compound	case	functional	remark	impurity segregation energy with respect to a substitutional lattice site in bulk HfO₂ (negative if bound) [eV]
F-substituted O site at the (101) twin boundary of monoclinic-phase HfO₂	substituting for O 3.7 Å from the boundary plane, charge +1, one solute atom per 0.82 nm²	DFT (r2SCAN)	not checked against measurements; no finite-size charge correction	-0.09